Computed values

RPBE//rev-vdW-DF2 gives the reaction cyclo[C(CH2CH3)(SiI)CHCHCHCH]* → (EtCp)* + SiI* on Co/Si-terminated CoSi2(110) (remark: the barrier may be too low, as DFT didn't follow the whole path) a forward activation barrier from the adsorbed reactant of 0.82 eV. RPBE//rev-vdW-DF2 gives the reaction Mo(N(CH3)2)4* → Mo(CH3NCH2)(N(CH3)2)3* + H* on Mo(110) precovered with 14.3 Al per nm² (1.75 nm² cell) (remark: the barrier may be too high, as the path starts above the reactants' lowest state) a forward activation barrier from the adsorbed reactant of 1.31 eV and an E$_{a}$,app (from the gas-phase reactant) of 1.12 eV. r2SCAN+rVV10//rev-vdW-DF2 predicts that the elementary step SiH$_{3}$CH$_{3}$* → CH$_{3}$* + SiH$_{3}$* on the Si-terminated tetragonal WSi$_{2}$(112) slab bearing 8.0 Cl per nm² (surface cell area 1.24 nm²) (remark: the same calculation in rev-vdW-DF2 missed its lab check on clean surfaces' barriers; the surface itself rearranges; the layer rearranges into a lower form than its reference; the layer has a lower arrangement that the search missed; counts from the reactant's rearranged layer; the top may be too high, as its layer is in a higher form than the reactant's; may include a further rebuilding of the surface; only an estimate, as no saddle converged) has a forward activation barrier from the adsorbed reactant of 3.14 eV. optB88-vdW//rev-vdW-DF2 predicts that the reaction HCHO* → CH2* + O* on Ir(111) precovered with 1.9 (Cp) per nm² (1.61 nm² cell) (remark: the same calculation in rev-vdW-DF2 missed its lab check on clean surfaces' barriers; the layer has a lower arrangement that the search missed) has a forward activation barrier from the adsorbed reactant of 1.00 eV. RPBE//rev-vdW-DF2 gives the reaction Ru(cod)(CO)3* → Ru(cyclo[CCH2CH2CHCHCH2CH2CH])(CO)3* + H* on Ru(0001) precovered with 7.5 NH per nm² (1.59 nm² cell, cod: 1,5-cyclooctadiene) (remark: it may split as it lands; the layer has a lower arrangement that the search missed; the barrier may be too high, as the path starts above the reactants' lowest state; the saddle has no imaginary mode on a rigid slab; the reactant is unbound in this method, so this means little) a forward activation barrier from the adsorbed reactant of 1.32 eV. rev-vdW-DF2 gives the reaction Zr(CH3)2Cp2* → Zr(CH3)2(Cp)* + (Cp)* on Al-terminated D023-ZrAl3(110) (remark: this method missed its lab check; the barrier may be far too high, as the path may not begin at the reactant's lowest pose; the saddle is mainly another motion than the bond's breaking) a forward activation barrier from the adsorbed reactant of 1.29 eV and an E$_{a}$,app (from the gas-phase reactant) of 0.53 eV. r2SCAN+rVV10//rev-vdW-DF2 predicts that the reaction Hf(CH3O)(MeCp)2(CH3)* → Hf(MeCp)2(CH3)* + CH3O* on Hf/N-terminated HfN(100) (remark: the same calculation in rev-vdW-DF2 missed its lab check) has a forward activation barrier from the adsorbed reactant of 1.01 eV and an E$_{a}$,app (from the gas-phase reactant) of -1.83 eV. r2SCAN+rVV10//rev-vdW-DF2 gives the reaction Ti(CH3)2Cp2* → Ti(CH3)2(Cp)* + (Cp)* on N/Ti-terminated TiN(100) (remark: the same calculation in rev-vdW-DF2 missed its lab check; DFT didn't follow the whole path) a forward activation barrier from the adsorbed reactant of 1.15 eV and an E$_{a}$,app (from the gas-phase reactant) of 0.08 eV. rev-vdW-DF2 gives the reaction SiCl4* → SiCl3* + Cl* on Si-terminated PtSi(011) (axes b < a < c) precovered with 5.1 F per nm² (1.58 nm² cell) (remark: this method missed its lab check on clean surfaces' barriers; the surface itself rearranges; the layer rearranges into a higher form than its reference, and a lower one may exist) a forward activation barrier from the adsorbed reactant of 1.94 eV, an E$_{a}$,app (from the gas-phase reactant) of 1.59 eV and an E$_{TS}$(covered) − E$_{TS}$(clean), both relative to the gas phase of 1.45 eV. rev-vdW-DF2 gives the surface reaction CH$_{2}$(a) → CH(a) + H(a) on the Si termination of HfSi(210) (unit cell axes b < c < a) (remark: this method missed its lab check) a forward activation barrier from the adsorbed reactant of 0.97 eV. r2SCAN+rVV10//rev-vdW-DF2 predicts that CH$_{3}$C(C)NCCHN* → CH$_{3}$C(C)NC* + HCN* on AlCl-precovered (3.3 nm⁻²) Al/Co-terminated CoAl(110) (surface cell area 0.91 nm²) (remark: the same calculation in rev-vdW-DF2 missed its lab check on clean surfaces' barriers; the barrier may be too high, as the path starts above the reactants' lowest state; the energy of spin polarization is rev-vdW-DF2's; the slab's lower magnetic state isn't used) has a forward activation barrier from the adsorbed reactant of 1.35 eV, a reverse activation energy relative to the separately adsorbed products of 2.40 eV and an E$_{TS}$(covered) − E$_{TS}$(clean), both relative to the gas phase of -0.11 eV. optB88-vdW//rev-vdW-DF2 predicts that the bond scission of adsorbed SiH$_{2}$SiH$_{2}$SiH$_{2}$ that gives SiH$_{2}$SiH$_{2}$* and SiH$_{2}$* on the Si-terminated (110) surface of Mo$_{5}$Si$_{3}$ (remark: the same calculation in rev-vdW-DF2 missed its lab check; the saddle has no imaginary mode on a rigid slab) has a forward activation barrier from the adsorbed reactant of 1.05 eV. RPBE//rev-vdW-DF2 gives the reaction [CH3][N]1[SiH2]2[N]([CH3])[C]12[CH3]* → cyclo[C(CH3)(NCH3)N(CH3)SiH2]* on Ni/Si-terminated NiSi(010) (axes b < a < c) (remark: a bond is so stretched that an adsorbate may be little more than its pieces; further bonds break past the saddle; the top lies below the separated reactants or products) a forward activation barrier from the adsorbed reactant of 0.27 eV. rev-vdW-DF2 gives the step CH$_{3}$CH$_{2}$OH* → CH$_{2}$CH$_{2}$OH* + H* on hfac-precovered Rh(111) (1.3 hfac/nm²) (1.57 nm² cell, hfac: hexafluoroacetylacetonate) (remark: this method missed its lab check on clean surfaces' barriers) a forward activation barrier from the adsorbed reactant of 0.67 eV and a reverse activation energy relative to the separately adsorbed products of 0.58 eV. r2SCAN+rVV10//rev-vdW-DF2 predicts that the surface step H$_{2}$* → 2 H* over mixed Al/Ni-terminated NiAl(110) carrying 7.5 I per nm² (surface cell area 0.94 nm²) (remark: the same calculation in rev-vdW-DF2 missed its lab check on clean surfaces' barriers; getting through the layer probably has a higher barrier) has a forward activation barrier from the adsorbed reactant of 0.47 eV, a reverse activation energy relative to the separately adsorbed products of 0.63 eV, an E$_{a}$,app (from the gas-phase reactant) of 0.42 eV and an E$_{TS}$(covered) − E$_{TS}$(clean), both relative to the gas phase of 0.45 eV. RPBE//rev-vdW-DF2 predicts that the reaction Ti(cyclo[CCHCHCHCH])Cl3* → TiCl3* + cyclo[CCHCHCHCH]* on Si/Ti-terminated C54-TiSi2(131) (axes a < b < c) (remark: an adsorbate's ring lies on the surface, and has nearly left its metal; close to its periodic image, so may depend on the cell's size; the saddle has no imaginary mode on a rigid slab; the barrier may be too low, as DFT didn't follow the whole path; the saddle is mainly another motion than the bond's breaking) has a forward activation barrier from the adsorbed reactant of 1.22 eV. RPBE//rev-vdW-DF2 predicts that the reaction Al(iPr-amd)(C2H5)* → Al(C2H5)* + iPr-amd* on Al/Cu-terminated θ-CuAl2(101) (iPr-amd: N,N'-diisopropylacetamidinate) (remark: a much lower path may exist; DFT didn't follow the whole path) has a forward activation barrier from the adsorbed reactant of 1.34 eV. RPBE//rev-vdW-DF2 gives the surface dissociation step CH$_{3}$O* + * → CH$_{3}$* + O* on Al/Ru-terminated RuAl(110) a forward activation barrier from the adsorbed reactant of 1.22 eV. RPBE//rev-vdW-DF2 predicts that the reaction OH* → H* + O* on Si-terminated Mo$_{3}$Si(110) precovered with 17.7 Si per nm² (surface cell area 1.35 nm²) (remark: the search may have missed a lower arrangement of the layer; the barrier may be too low, as DFT didn't follow the whole path) has a forward activation barrier from the adsorbed reactant of 0.92 eV and an E$_{TS}$(covered) − E$_{TS}$(clean), both relative to the gas phase of -0.62 eV. optB88-vdW//rev-vdW-DF2 predicts that CCHCHCCO* → CCHCHC* + CO* on Pt(111) (remark: the same calculation in rev-vdW-DF2 missed its lab check) has a forward activation barrier from the adsorbed reactant of 0.93 eV. RPBE//rev-vdW-DF2 gives the reaction cyclo[CCCHCHCH]* → CHCHCCCH* on Co/Si-terminated CoSi(100) precovered with 16.2 Si per nm² (surface cell area 1.17 nm²) (remark: the surface itself rearranges; the layer rearranges into a lower form than its reference; the barrier may be far too high, as the path may not begin at the reactant's lowest pose; the layer is metastable) a forward activation barrier from the adsorbed reactant of 2.67 eV. rev-vdW-DF2 predicts that cyclo[C(CH$_{3}$)N(CH$_{3}$)SiN(CH$_{3}$)]* ring-opening to SiN(C(CH$_{3}$)(NCH$_{3}$))(CH$_{3}$)* over Co(0001) (remark: this method missed its lab check) has a forward activation barrier from the adsorbed reactant of 0.33 eV. r2SCAN+rVV10//rev-vdW-DF2 predicts that the surface dissociation step Ti(CH$_{3}$)Cl* + * → Ti(CH$_{3}$)* + Cl* on Si/Ti-terminated Ti$_{5}$Si$_{3}$(0001) (remark: the same calculation in rev-vdW-DF2 missed its lab check; run without spin, with rev-vdW-DF2's change with spin added; the program warned about an electronic state) has a forward activation barrier from the adsorbed reactant of 0.46 eV. RPBE//rev-vdW-DF2 gives the breakup of surface-bound SiH$_{2}$Br$_{2}$ into an adsorbed SiHBr$_{2}$ fragment and one hydrogen adatom on the scandium/silicon-terminated (010) face of ScSi (c the shortest axis, b the longest) (remark: an adsorbate has partly split; it probably has a faster way to split; further bonds break past the saddle) a forward activation barrier from the adsorbed reactant of 0.65 eV.